Computed values

At the r²SCAN level, HfHg (Imma) shows a shear modulus G of 30 GPa and a modulus of elasticity in tension of 83 GPa. At the r²SCAN level, La3Ir7B2 (R-3m) shows a shear modulus G of 77 GPa and a modulus of elasticity in tension of 205 GPa. At the GGA-PBE level, Ru2OsRh2Ir3 (Cmmm) shows a shear modulus G of 210 GPa and a modulus of elasticity in tension of 517 GPa. At the r2SCAN+rVV10 level, CuSiO3 (Pmma) shows a shear modulus G of 30 GPa and a modulus of elasticity in tension of 78 GPa. According to GGA-PBE, ScNiBN (P4/nmm) has a shear modulus G of 104 GPa and a modulus of elasticity in tension of 265 GPa. According to r²SCAN, NbSiAs (P4/nmm) has a shear modulus G of 103 GPa and a modulus of elasticity in tension of 255 GPa. According to r²SCAN, Au2InBi2 (P63mc) (no spin) has a shear modulus G of 14 GPa and a modulus of elasticity in tension of 39 GPa. At the r2SCAN+rVV10 level, Al2ClF5 (Cmcm) shows a shear modulus G of 22 GPa and a modulus of elasticity in tension of 53 GPa. According to r²SCAN, LaRhZn2 (R-3m) (no spin) has a shear modulus G of 21 GPa and a modulus of elasticity in tension of 59 GPa. According to r²SCAN, FeBe3 (P63/mmc) has a shear modulus G of 106 GPa and a modulus of elasticity in tension of 258 GPa. According to r²SCAN, BeB2O4 (Cc) has a shear modulus G of 179 GPa and a modulus of elasticity in tension of 434 GPa. According to r2SCAN+rVV10, Cs2LiBiF6 (Fm-3m) has a shear modulus G of 17 GPa and a modulus of elasticity in tension of 46 GPa. At the GGA-PBE level, FeSiS (P21/c) shows a shear modulus G of 120 GPa and a modulus of elasticity in tension of 284 GPa. At the r²SCAN level, EuPtIn (Pnma) shows a shear modulus G of 27 GPa and a modulus of elasticity in tension of 74 GPa. According to r²SCAN, VMnP4 (Cm) has a shear modulus G of 125 GPa and a modulus of elasticity in tension of 288 GPa. According to GGA-PBE, YNi4In (F-43m) has a shear modulus G of 53.2 GPa and a modulus of elasticity in tension of 141 GPa.